Calculated properties

Q: What does GW (G0W0 from r²SCAN) give for Sr3CaO4 in Pm-3m?
A: The calculated electronic band gap is 5.8 eV.

Task: estimate the DFT-HSE06 result for Li3PaBr8 in R-3m.
Answer: calculated electronic band gap 2.6 eV

Task: estimate the DFT-r2SCAN result for LaPdAg in P-62m.
Answer: lanthanum 5d occupation number per atom 2.1, occupied La 5d band center relative to the Fermi level -2.34 eV, lanthanum 4f occupation number per atom 0.2, occupied La 4f band center relative to the Fermi level -2.43 eV, palladium 4d occupation number per atom 9.3 and occupied Pd 4d band center relative to the Fermi level -3.12 eV

Q: What does DFT-r2SCAN give for Pd3In in Pm-3m?
A: The atomic volume is 16 Å3/atom.

Q: What does DFT-r2SCAN give for TcO2 in P2_1/c?
A: The average atomic basin volume of technetium from Bader analysis is 10.3 Å3 and the average atomic basin volume of oxygen from Bader analysis is 11.1 Å3.

Q: What does DFT-HSE06 give for Cs6Po2O in P-3m1?
A: The calculated electronic band gap is 2.3 eV.

Q: What does DFT-r2SCAN give for Pd12AgAl3 in P4/mmm?
A: The real part of the dielectric function at 633 nm is -9.1 and the dielectric loss factor ε″ at 633 nm wavelength is 22.

Task: estimate the r²SCAN+U shifted to the HSE06 gap result for FeAlF6 in P-31c.
Answer: refractive index perpendicular to the c axis at 589 nm 1.51 and n (E ∥ c, λ = 589 nm) 1.53

Task: estimate the DFT-r2SCAN result for KLi4AlO4 in P2_1/c.
Answer: formation energy relative to the convex hull 3 meV per atom, cohesive energy Ec 4.53 eV per atom and mass per unit volume 2.40 g cm⁻³

Q: What does r²SCAN+rVV10 give for C8H12Cl6N6O2Sn in P-1?
A: The formation energy relative to the convex hull is 92 meV per atom, the cohesive energy Ec is 4.42 eV per atom, the mass per unit volume is 2.18 g cm⁻³ and the formation energy E_f calculated with spin–orbit coupling (SOC) is -0.551 eV per atom.

Q: What does r²SCAN+rVV10 give for CsRb2Ba2Br7 in Imm2?
A: The shortest Ba–Br distance is 3.12 Å, the shortest Rb–Br distance is 3.27 Å and the shortest Cs–Br distance is 3.70 Å.

Q: What does DFT-r2SCAN give for YHfAs2 in R-3m?
A: The R(450 nm) is 39 %, the R(550 nm) is 34 %, the R(633 nm) is 31 % and the R(650 nm) is 30 %.